r2SCAN+U predicts that Mn11O14Sb2 (space group R-3m, no. 166) has a bulk modulus of 39 GPa.

r2SCAN+D4 predicts that As2Ge4Te (space group R-3m, no. 166) has a bulk modulus of 59 GPa.

r2SCAN+rVV10 gives CdTeI6 (space group R-3) a bulk modulus of 23 GPa.

r2SCAN meta-GGA predicts that BeF4Hg (space group P21/c, no. 14) has a bulk modulus of 85 GPa.

r2SCAN+rVV10 gives hexagonal GaO3Y (space group P63cm, no. 185) a bulk modulus of 178 GPa.

r2SCAN meta-GGA gives Be3EuO4 (space group P-62c, no. 190) a bulk modulus of 150 GPa.

r2SCAN meta-GGA predicts that MgN4Sc4 (space group I4/m, no. 87) has a bulk modulus of 155 GPa.

r2SCAN+U gives As8O35SrV11 (space group P4, no. 75) a bulk modulus of 32 GPa.